Computed values

| Formula | Space group | Method | Remark | Calculated electronic band gap [eV] |
|---|---|---|---|---|
| Y6P2Te3Se | C2/m, #12 | r²SCAN+rVV10 | - | 0.00 |
| Ag11Sb3 | Amm2, #38 | DFT-r2SCAN | - | 0.00 |
| BiNiSe | P3m1, #156 | r²SCAN+rVV10 | - | 0.00 |
| InSiTe3 | C2/m | DFT-HSE06 | - | 1.10 |
| Cs2Pr2PaS6 | C2/m, #12 | DFT-HSE06 | 4f levels left out | 1.82 |
| Ca2CuAs2 | C2/m, #12 | DFT-HSE06 | - | 0.00 |
| C16H12CoN2O4 | Cc, #9 | DFT-HSE06 | - | 2.96 |
| Pd15Sn4Te | P4/mmm, #123 | DFT-r2SCAN | - | 0.00 |
| NaAc2OsO6 | P21/c, #14 | DFT-r2SCAN | - | 1.35 |
| MnCl3 | P-1, #2 | DFT-HSE06 | - | 2.20 |
| Pa2Br5 | P21/m, #11 | r²SCAN+rVV10 | - | 0.40 |
| V3Zn3Al | P63/m | DFT-r2SCAN | - | 0.00 |
| CsYS4 | P4/nbm, #125 | DFT-HSE06 | - | 2.01 |
| Ba2FeSbSe5 | Pnma, #62 | r²SCAN+rVV10 | - | 1.10 |
| Ni3(P2O7)2 | P1, #1 | DFT-HSE06 | - | 0.74 |
| LaIClF | R3m | DFT-HSE06 | - | 4.12 |